We ran r2SCAN+rVV10 on a free-standing HfO₂ slab (parent phase: polar orthorhombic Pca21, orientation: (011), cation layers: 8) (polar axis ∥ c, double-sided HF adsorption at 1 per 37 Å² per face) (remark: not checked against measurements; it may have no barrier to the lower form; only metastable) and found that its mean bond length in cation layer 7 (counted from the polarization's positive face) is 2.121 Å and its mean bond length in cation layer 8 (counted from the polarization's positive face) is 2.079 Å.

We ran r2SCAN+rVV10 on a free-standing ZrO₂ slab (parent phase: polar orthorhombic Pca21, orientation: (101), cation layers: 8) (uncapped clean surfaces, c-axis polar) (remark: not checked against measurements; it may have no barrier to the lower form; only metastable) and found that its mean bond length in cation layer 7 (counted from the polarization's positive face) is 2.115 Å and its mean bond length in cation layer 8 (counted from the polarization's positive face) is 2.071 Å.

When a free-standing Hf₀.₅Zr₀.₅O₂ slab (parent phase: polar orthorhombic Pca21, orientation: (011), cation layers: 8) (polar along c, alternating Hf/Zr cation planes, 37 Å² surface cell with 1 O per face exchanged for 2 F each, faces named after the polarization direction as cut) is calculated with r2SCAN+rVV10 (remark: not checked against measurements; the film left that phase as it relaxed, and what it became depends on the search), the mean bond length in cation layer 7 (counted from the polarization's positive face) is 2.139 Å and the mean bond length in cation layer 8 (counted from the polarization's positive face) is 2.075 Å.